Task: estimate the r²SCAN result for Mo2SiZr2 (space group #129).
Answer: net moment 0.00 μB per atom

Task: estimate the r²SCAN+rVV10 result for As4Fe3 (space group #12).
Answer: net moment 0.00 μB per atom

Q: What does r²SCAN give for CrGe2 (space group #180) (spin-unpolarized)?
A: The bulk modulus is 160 GPa.

Q: What does r²SCAN give for InLa3Ru (space group #62)?
A: The mass that the first step takes up as H2 is 0.32 %.